Calculated properties

With DFT (r2SCAN), we obtain for TaPd₁₂Al₃ (space group P4/mmm, #123) a first-neighbor distance r(Pd–Al) of 2.67 Å, a shortest Pd–Pd bond length of 2.74 Å and a first-neighbor distance r(Ta–Pd) of 2.74 Å.
With DFT (r2SCAN), we obtain for Sr4RhZn3 (space group Pmm2) a lightness in the CIE L*a*b* color space of 80, a CIELAB a* of -2, a b* of 5 and a C*ab of 6.